First-principles data

Q: What does PET-MAD-S 1.6 (machine-learned potential) give for Rb2LiAlF6 (space group P-3m1) (-3% biaxial (11-20) strain at constant perpendicular cell length)?
A: The E_strain is 7.803 meV/atom and the avg. in-plane stress (+ = tension) is -3.105 GPa.

Task: estimate the vdW-DF result for Na2CaSnSTe3 (space group Cm) (remark: doubtful).
Answer: hole conductivity effective mass (directional harmonic mean) 1.040 m_0

Task: estimate the B3LYP result for LiYSe2 (space group P4/mmm).
Answer: calculated minimum direct band gap 1.526 eV

Task: estimate the r2SCAN+rVV10 result for MgCdZnSe3 (space group R3m).
Answer: hole conductivity effective mass (directional harmonic mean) 0.386 m_0

Q: What does PET-OMat-S (machine-learned potential) give for Li6S2Se (space group I4/mmm)?
A: The bulk modulus K is 38 GPa.

Q: What does DFT-LDA give for ordered PtSe0.5S0.5 (space group Fmmm) (remark: doubtful: the cell and its end members may not have kept one structure)?
A: The excess enthalpy over a mechanical mixture of P42/mmc PtS and P42/mmc PtSe is 23.81 meV/atom.

Q: What does r2SCAN+SOC give for GeSiC (space group P3m1) (under 12 GPa)?
A: The electronic DOS in a window of about ±0.2 eV centered on the Fermi energy is 0.177 states/eV per atom.

Q: What does DFT (PBEsol) give for ordered Mg0.25Zn0.75Se (space group P-43m) (constrained to the MgZn3S4 lattice) (remark: doubtful: two programs disagree under PBEsol)?
A: The lowest q = 0 optical phonon frequency ν_opt (minus sign if imaginary) is -26.28 cm⁻¹.